DFT results

the gas-phase dissociation AlMe2(OCH2CF3)⁺ (rearranged) → AlMe2⁺ + OCH2CF3
functional: ωB97M-V//ωB97X-D3(BJ)
remark: not checked against measurements
dissociation energy at 0 K: 2.38 eV

CF2Cl + Br⁺ dissociation channel of isolated CF2ClBr⁺
functional: ωB97M-V//ωB97X-D3(BJ)
remark: not checked against measurements
dissociation energy at 0 K: 3.48 eV

gas-phase dissociation ZnMe(StBu)⁻ → Zn(StBu) + CH3⁻
functional: ωB97M-V//ωB97X-D3(BJ)
remark: not checked against measurements
dissociation energy at 0 K: 3.10 eV

the gas-phase dissociation CF2CFCF2⁻ → CF2=C=CF2 + F⁻, parent molecule: pentafluoroallyl radical
functional: ωB97M-V//ωB97X-D3(BJ)
remark: not checked against measurements
dissociation energy at 0 K: 0.83 eV

gas-phase dissociation SbMe2(iPr)⁺ → SbMe(iPr) + CH3⁺
functional: ωB97M-V//ωB97X-D3(BJ)
remark: not checked against measurements
dissociation energy at 0 K: 4.62 eV

dissociation of ReO2F2⁻ into ReO2F and F⁻ in the gas phase
functional: ωB97M-V//ωB97X-D3(BJ)
remark: not checked against measurements
dissociation energy at 0 K: 3.59 eV

gas-phase dissociation Si2H5(NiPr2)⁺ → SiH3SiH2N(CH(CH3)2)CHCH3 + CH3⁺, parent molecule: (diisopropylamino)disilane
functional: ωB97M-V//ωB97X-D3(BJ)
remark: not checked against measurements
dissociation energy at 0 K: 5.64 eV

the gas-phase dissociation BOCl⁻ → BO + Cl⁻
functional: ωB97M-V//ωB97X-D3(BJ)
remark: not checked against measurements
dissociation energy at 0 K: 1.79 eV

the gas-phase dissociation Co(CO)2(NO)(CNMe)⁺ → Co(CO)2(CNMe) + NO⁺, CNMe: methyl isocyanide
functional: ωB97M-V//ωB97X-D3(BJ)
remark: not checked against measurements; spin-contaminated
dissociation energy at 0 K: 4.29 eV

gas-phase dissociation P(OEt)2⁻ → P(OEt) + OEt⁻
functional: ωB97M-V//ωB97X-D3(BJ)
remark: not checked against measurements
dissociation energy at 0 K: 2.65 eV

fragmentation of gaseous SnHI⁺ to SnH⁺ and a neutral I atom
functional: ωB97M-V//ωB97X-D3(BJ)
remark: not checked against measurements
dissociation energy at 0 K: 1.16 eV

OsF2 + F⁺ dissociation channel of isolated OsF3⁺
functional: ωB97M-V//ωB97X-D3(BJ)
remark: not checked against measurements
dissociation energy at 0 K: 11.49 eV